DFT results

Task: estimate the PBE result for FeCoSi4 in R-3m, no. 166 (+2.4% (0001) biaxial strain, out-of-plane dimension fixed).
Answer: density of states N(E) averaged over approximately E_F ± 0.2 eV 0.634 states/eV per atom and mean in-plane stress σ_∥ (positive = tensile) 8.627 GPa

Q: What does PBE give for Tb2BiO2 in I4/mmm (-3% biaxial strain in the (100) plane)?
A: The density of states N(E) averaged over approximately E_F ± 0.2 eV is 1.749 states/eV per atom, the electron spin polarization in an energy window around E_F is -92.52 %, the max. atomic spin moment m_s is 5.770 Bohr magnetons and the mean in-plane stress σ_∥ (positive = tensile) is -2.926 GPa.